DFT results

formula & space group & system & expt. & functional & remark & result \\
\hline
hexagonal sodium diselenide & No. 194 & conduction-band electrons & - & r2SCAN + SOC & The undoped crystal's own electrons and holes change the coefficient by 10 μV/K or more up to 10¹⁸ per cm³ at 900 K, and the second set's often at heavier doping and lower temperature too. Those values hang on the gap, and on giving electrons and holes the same relaxation time. r2SCAN usually makes a gap too narrow. HSE06 gives these bands a gap of 1.27 eV & Seebeck coefficient at 600 K (doping 1e+18 per cm³) -458 μV/K; Seebeck coefficient at 600 K (doping 1e+19 per cm³) -266 μV/K; Seebeck coefficient at 600 K (doping 1e+20 per cm³) -116 μV/K \\
Nb2O5 & P212121 & - & Nb2O5 (H, P2/m): highest zone-centre phonon 995 cm⁻¹ (298 K) & r2SCAN & without LO-TO splitting & highest zone-center phonon 932 cm⁻¹ \\
trigonal cesium hexachlorocerate(IV) & No. 164 & p-type carriers & - & r2SCAN + SOC & - & Seebeck coefficient at 600 K (doping 1e+18 per cm³) 817 μV/K; Seebeck coefficient at 600 K (doping 1e+19 per cm³) 619 μV/K; Seebeck coefficient at 600 K (doping 1e+20 per cm³) 421 μV/K; Seebeck coefficient at 600 K (doping 1e+21 per cm³) 226 μV/K \\
tetragonal BaSrAg2Se2F2 & No. 99 & - & - & r2SCAN & signs depend on the cell's orientation & piezoelectric strain coefficient (d15) -5.1 pC/N; piezoelectric strain coefficient (d31) -2.1 pC/N; piezoelectric strain coefficient (d33) 2.9 pC/N \\
calciotantite (CaTa4O11) & - & - & - & r2SCAN & - & mean phonon frequency (Ca) 181 cm-1; mean phonon frequency (Ta) 181 cm-1; mean phonon frequency (O) 461 cm-1 \\
Nb3Te & Pm-3n & - & - & r2SCAN & - & phonon-limited resistivity at 300 K 34 μΩ cm \\
Ba2BN2F & Pnma & - & - & r2SCAN & - & nearest neighbours (B–N) 1.34 Å; nearest neighbours (Ba–F) 2.63 Å \\
trigonal rubidium hexafluoroplatinate(IV) & No. 164 & at a temperature of 300 K & - & r2SCAN & - & frequency below which heat is carried (50%) 45 cm-1; frequency below which heat is carried (90%) 119 cm-1 \\
trigonal BiPdSbO6 & No. 149 & - & - & r2SCAN + SOC & The undoped crystal's own electrons and holes change the coefficient by 10 μV/K or more up to 10¹⁹ per cm³ at 900 K, and the second set's often at heavier doping and lower temperature too. Those values hang on the gap, and on giving electrons and holes the same relaxation time. r2SCAN usually makes a gap too narrow. HSE06 gives these bands a gap of 1.62 eV & undoped carriers of each sign (600 K) 1.4e+16 per cm³; undoped carriers of each sign (900 K) 5.7e+17 per cm³ \\
Ca3HfZr2N6 & C2/m & at 300 K & - & r2SCAN & - & lattice thermal conductivity 8.3 W/(m K); isotopically pure lattice thermal conductivity 8.4 W/(m K); lattice thermal conductivity in 100 nm grains 5.7 W/(m K); lattice thermal diffusivity 3.3 mm²/s; isochoric heat capacity 2.50 MJ/(m³ K); heat capacity weighted anharmonic linewidth percent of frequency 2.3 \\
triclinic lithium tantalate & No. 2 & - & - & r2SCAN & - & vibrational free energy (50 K) 71 meV/atom; vibrational free energy (100 K) 70 meV/atom; vibrational free energy (200 K) 61 meV/atom; vibrational free energy (298 K) 46 meV/atom; vibrational free energy (600 K) -36 meV/atom; vibrational free energy (1000 K) -199 meV/atom \\
monoclinic PtGeSe3 & No. 12 & conduction-band electrons & - & r2SCAN + SOC & The undoped crystal's own electrons and holes change the coefficient by 10 μV/K or more up to 10¹⁸ per cm³ at 900 K, and the second set's often at heavier doping and lower temperature too. Those values hang on the gap, and on giving electrons and holes the same relaxation time. r2SCAN usually makes a gap too narrow. HSE06 gives these bands a gap of 1.34 eV & Seebeck coefficient at 300 K (doping 1e+18 per cm³) -374 μV/K; Seebeck coefficient at 300 K (doping 1e+19 per cm³) -185 μV/K; Seebeck coefficient at 300 K (doping 1e+20 per cm³) -53 μV/K; Seebeck coefficient at 300 K (doping 1e+21 per cm³) -47 μV/K \\
okayamalite (Ca2SiB2O7) & - & - & - & r2SCAN & - & isochoric specific heat at 298 K 0.761 J/(g K) \\
monticellite (CaMgSiO4) & Pnma & - & - & r2SCAN & - & nearest neighbours (Si–O) 1.62 Å; nearest neighbours (Mg–O) 2.08 Å; nearest neighbours (Ca–O) 2.29 Å \\
cubic pyrochlore calcium pyrotantalate & - & - & - & r2SCAN & - & Frohlich coupling (hole) 4.2; Frohlich coupling (electron) 2.5 \\
orthorhombic Sr2MgSb2 & No. 36 & - & - & r2SCAN + SOC & The undoped crystal's own electrons and holes change the coefficient by 10 μV/K or more up to 10¹⁸ per cm³ at 900 K, and the second set's often at heavier doping and lower temperature too. Those values hang on the gap, and on giving electrons and holes the same relaxation time. r2SCAN usually makes a gap too narrow. HSE06 gives these bands a gap of 1.17 eV & undoped Seebeck coefficient with scattering by density of states (600 K) -657 μV/K; undoped Seebeck coefficient with scattering by density of states (900 K) -478 μV/K \\
HfTiN2 & I41/amd & - & - & PBEsol + SOC & - & plasma energy 7.5 eV; root mean square Fermi speed 0.76 ×10⁶ m/s; coupling weighted logarithmic mean phonon energy 27 meV; coupling weighted root mean square phonon energy 36 meV; lambda times mean square phonon energy 1100 meV²; phonon energy below which half of lambda lies 24 meV \\
orthorhombic KLi2BO3 & No. 62 & - & - & r2SCAN & - & electronic permittivity 2.42; ionic permittivity 6.33; refractive index 1.55; birefringence 0.044; reflectance below the gap 0.047; electronic polarisability 6.23 Å³ per formula unit \\
cubic NaLi2Sb & No. 225 & at a temperature of 300 K & - & r2SCAN & - & frequency below which heat is carried (50%) 71 cm-1; frequency below which heat is carried (90%) 109 cm-1 \\
orthorhombic ScInTe3 & No. 36 & at a temperature of 600 K & - & r2SCAN+rVV10 & - & lattice thermal conductivity (a) 1.9 W/(m K); lattice thermal conductivity (b) 0.35 W/(m K); lattice thermal conductivity (c) 1.4 W/(m K) \\
cubic AgSc5S8 & No. 216 & - & - & r2SCAN & - & isochoric specific heat at 298 K 0.535 J/(g K) \\
trigonal CaAl12Si4O27 & No. 147 & p-type carriers & - & HSE06 + SOC & The holes are so heavy that they may hop rather than move in bands, which the calculation assumes & highest power factor over relaxation time (300 K) 10 ×10¹⁰ W/(m K² s); highest power factor over relaxation time (600 K) 12 ×10¹⁰ W/(m K² s); highest power factor over relaxation time (900 K) 13 ×10¹⁰ W/(m K² s) \\
orthorhombic Bi2MoO6 & No. 64 & - & - & r2SCAN + SOC & The undoped crystal's own electrons and holes change the coefficient by 10 μV/K or more up to 10¹⁹ per cm³ at 600 K and up to 10²⁰ at 900 K, and the second set's often at heavier doping and lower temperature too. Those values, of which some even have their sign reversed, hang on the gap, and on giving electrons and holes the same relaxation time. r2SCAN usually makes a gap too narrow. HSE06 gives these bands a gap of 1.02 eV & undoped Seebeck coefficient (300 K) -558 μV/K; undoped Seebeck coefficient (600 K) -298 μV/K; undoped Seebeck coefficient (900 K) -205 μV/K \\
monoclinic BaMo2O4(PO4)2 & No. 14 & p-type carriers & - & HSE06 + SOC & The holes are so heavy that they may hop rather than move in bands, which the calculation assumes & Seebeck coefficient at 600 K (doping 1e+18 per cm³) 816 μV/K; Seebeck coefficient at 600 K (doping 1e+19 per cm³) 617 μV/K; Seebeck coefficient at 600 K (doping 1e+20 per cm³) 419 μV/K; Seebeck coefficient at 600 K (doping 1e+21 per cm³) 219 μV/K \\
monazite-type bismuth phosphate & - & conduction-band electrons & - & HSE06 + SOC & - & Seebeck coefficient at 600 K (doping 1e+18 per cm³) -686 μV/K; Seebeck coefficient at 600 K (doping 1e+19 per cm³) -488 μV/K; Seebeck coefficient at 600 K (doping 1e+20 per cm³) -293 μV/K; Seebeck coefficient at 600 K (doping 1e+21 per cm³) -119 μV/K \\
Mn3PSe8 & R-3m & - & - & r2SCAN+rVV10 & - & mean phonon frequency (Mn) 227 cm-1; mean phonon frequency (P) 261 cm-1; mean phonon frequency (Se) 148 cm-1 \\
tetragonal Th2N2Te & No. 139 & at a temperature of 300 K & - & r2SCAN & - & lattice thermal conductivity (a) 14 W/(m K); lattice thermal conductivity (b) 14 W/(m K); lattice thermal conductivity (c) 2.8 W/(m K) \\
rhombohedral SrLaAsTe & No. 160 & - & - & HSE06 + SOC & - & undoped conductivity over relaxation time (a, 600 K) 0.00011 ×10¹⁸ per Ω m s; undoped conductivity over relaxation time (a, 900 K) 0.0078 ×10¹⁸ per Ω m s; undoped conductivity over relaxation time (c, 600 K) 0.00010 ×10¹⁸ per Ω m s; undoped conductivity over relaxation time (c, 900 K) 0.0078 ×10¹⁸ per Ω m s \\
orthorhombic SnO(SeO3) & No. 46 & - & - & r2SCAN & - & highest phonon frequency 925 cm-1; highest longitudinal phonon frequency at gamma 925 cm-1; mean phonon frequency 369 cm-1; Debye temperature of the mean phonon frequency 708 K; widest phonon gap 17 cm-1; zero point energy 68.6 meV/atom \\
cubic K3IrH6 & No. 225 & - & - & r2SCAN & - & cohesive energy with spin-orbit coupling 2.76 eV/atom \\
triclinic thallium dichromate & No. 2 & - & - & r2SCAN & - & electron Frohlich coupling 9.01; hole Frohlich coupling 7.36; mean longitudinal polar phonon 20 meV \\
orthorhombic Rb2Co3S4 & No. 72 & - & - & r2SCAN & without LO-TO splitting & highest zone-center phonon 341 cm⁻¹ \\